monoclinic hafnium oxide (P21/c, no. 14), carbon–zirconium complex (C_O–Zr_Hf) / HSE06 hybrid DFT / metastable transition level above valence band (+1/0): 3.10 eV / metastable transition level below conduction band (+1/0): 2.58 eV / metastable transition level above valence band (0/-1): 2.88 eV / metastable transition level below conduction band (0/-1): 2.81 eV / metastable transition level above valence band (-1/-2): 2.92 eV / metastable transition level below conduction band (-1/-2): 2.77 eV